When MgCd3O4 (P-43m) is calculated with r2SCAN (remark: signs depend on the cell's orientation), the electronic contribution to the Pockels coefficient r41 is 5.36 pm/V.
We ran r2SCAN on Ba₃MgTiWO₉ (#186) (remark: signs depend on the cell's orientation) and found that its electronic contribution to the Pockels coefficient r33 is 0.59 pm/V, its electronic contribution to the Pockels coefficient r13 is -0.15 pm/V and its electronic contribution to the Pockels coefficient r51 is -0.15 pm/V.
We ran r2SCAN and r2SCAN+rVV10 on Rb₂TeSe₂ (#36) (remark: signs depend on the cell's orientation) and found that its electronic contribution to the Pockels coefficient r33 is 28.3 pm/V, its electronic contribution to the Pockels coefficient r51 is 25.8 pm/V, its electronic contribution to the Pockels coefficient r13 is 22.1 pm/V, its electronic contribution to the Pockels coefficient r42 is 1.19 pm/V and its electronic contribution to the Pockels coefficient r23 is 2.35 pm/V.
We ran r2SCAN on MgS (magnesium monosulfide) (#160) (remark: signs depend on the cell's orientation) and found that its electronic contribution to the Pockels coefficient r33 is -0.27 pm/V, its electronic contribution to the Pockels coefficient r13 is 0.21 pm/V, its electronic contribution to the Pockels coefficient r51 is 0.21 pm/V and its electronic contribution to the Pockels coefficient r22 is 0.11 pm/V.